Simulation summary

When a Pb atom occupying an In lattice site in cubic ordered InSb0.75As0.25 (P-43m) (1/16 substitution) is calculated with PBEsol+D3, the theoretical occupied-unoccupied gap is 0.000 eV. We ran PBEsol on a neutral Cd vacancy defect (site 1 of 3) in trigonal ordered Cd0.5Zn0.5O (P3m1) (cell size N_atoms = 36) (remark: doubtful: the moment doesn't fit the electron count, so bands are partly filled on this k-mesh) and found that its theoretical occupied-unoccupied gap is 0.000 eV. When a C atom occupying a B lattice site in tetragonal boron monoarsenide (BAs) (I-4m2) (12.5% C-doped, under -0.8% (001) epitaxial strain) is calculated with PBE, the theoretical occupied-unoccupied gap is 0.000 eV. We ran PBE+D3(BJ) on neutral antisite Zr on the Ti sublattice in trigonal ordered Zr0.5Ti0.5S2 (P-3m1) (cell size N_atoms = 24) and found that its theoretical occupied-unoccupied gap is 0.081 eV.